First-principles data

formula & space group & theory & remark & maximum zone-center phonon frequency (no LO-TO splitting) [cm⁻¹] & expt. \\
\hline
CaFeCoAs₂ & No. 119 & MACE-MPA-0 (machine-learned potential) & doubtful: it relaxed to a cell whose proportions differ from the given one's by over 8%; without LO-TO splitting & 272 & - \\
Al3P2As & Imm2 & SevenNet-0 (machine-learned potential) & without LO-TO splitting & 401 & - \\
PbSnSSe & R3m & PET-MAD-S 1.6 (machine-learned potential) & without LO-TO splitting & 177 & - \\
LiFeF₄ & No. 65 & PET-OMat-S (machine-learned potential) & not the ground state; without LO-TO splitting & 516 & - \\
In5As4Sb & I-4m2 & GGA-PBEsol & without LO-TO splitting & 217 & - \\
WIrO₄ & No. 65 & MACE-MPA-0 (machine-learned potential) & doubtful: it relaxed to a cell whose proportions differ from the given one's by over 8%; without LO-TO splitting & 554 & - \\
BeCd2SSe2 & Imm2 & GGA-PBE & without LO-TO splitting & 468 & - \\
GaAlNP & No. 8 & GGA-PBEsol & without LO-TO splitting & 575 & - \\
PtNiGeSi & Pmn21 & SevenNet-l3i5 (machine-learned potential) & without LO-TO splitting & 321 & - \\
MgTiNi2Bi2 & R3m & MACE-MPA-0 (machine-learned potential) & without LO-TO splitting & 204 & - \\
Al₅PAs₃Sb & No. 44 & PET-MAD-S 1.6+D3(BJ) (machine-learned potential) & without LO-TO splitting & 426 & - \\
AgCu₄Al₅ & No. 8 & SevenNet-0 (machine-learned potential) & without LO-TO splitting & 353 & - \\
YNbO4 & P2/c & MACE-MPA-0 (machine-learned potential) & without LO-TO splitting & 756 & YNbO4 (M fergusonite (monoclinic), C2/c): highest zone-centre phonon 832 cm⁻¹ (Raman-active modes only, Raman spectroscopy) \\
Pb₃Cd₂SeTe₄ & No. 166 & MACE-MPA-0 (machine-learned potential) & without LO-TO splitting & 130 & - \\
TiCoNi₂Al₂ & No. 38 & EAM (force field) & without LO-TO splitting & 312 & - \\
YScN₂ & No. 12 & r²SCAN & without LO-TO splitting & 623 & - \\
CaGeSi & No. 160 & MACE-MPA-0 (machine-learned potential) & without LO-TO splitting & 286 & - \\
TaSiC₂ & No. 156 & SevenNet-l3i5 (machine-learned potential) & without LO-TO splitting & 734 & - \\
BaThTe₄ & No. 12 & GGA-PBEsol & without LO-TO splitting & 171 & - \\
iron palladium & No. 166 & MEAM (force field) & without LO-TO splitting & 172 & - \\
PbSnSTe & No. 160 & PET-OMAD-S (machine-learned potential) & without LO-TO splitting & 166 & - \\
Ga2AlP2As & P3m1 & GGA-PBEsol & without LO-TO splitting & 425 & - \\
Cd₂HgF₆ & No. 71 & GGA-PBEsol & without LO-TO splitting & 371 & - \\
NaSbSeTe & No. 31 & LDA & doubtful; without LO-TO splitting & 242 & - \\
MgInAl2Si2 & Pmn21 & PET-MAD-S 1.6 (machine-learned potential) & without LO-TO splitting & 356 & - \\
TiBrCl & P4/nmm & SevenNet-l3i5 (machine-learned potential) & without LO-TO splitting & 228 & - \\
TiTaGe2Si2 & C2 & PET-OMAD-S (machine-learned potential) & without LO-TO splitting & 368 & - \\
Sb₆Se₂Te₇ & No. 12 & PET-OMat-S+D3(BJ) (machine-learned potential) & without LO-TO splitting & 167 & - \\
Hf₂TiCN₂ & No. 156 & GGA-PBEsol & without LO-TO splitting & 619 & - \\
Sn₂SiGe₃ & No. 156 & GGA-PBEsol & without LO-TO splitting & 372 & - \\
ordered AlP₀.₅As₀.₅ & No. 160 & GGA-PBEsol & without LO-TO splitting & 417 & - \\
Zn2SeTe & P3m1 & GGA-PBE & without LO-TO splitting & 197 & - \\